DFT results

| Compound | Space group | Case | Method | Result |
|---|---|---|---|---|
| Ni<sub>2</sub>PtPdFe<sub>2</sub>Co<sub>2</sub> | P2/m | - | EAM (force field) | volume 12.0 Å³/atom |
| AlCu<sub>3</sub>Ni<sub>4</sub> | I4/mmm | (100) facet, 9.0-Å-thick slab | HSE | work function 4.68 eV |